According to PBEsol, a (110)-oriented surface of CdZnS₂ (I-42d) (t_film = 7.9 Å) has a valence band maximum below the vacuum level of 6.03 eV.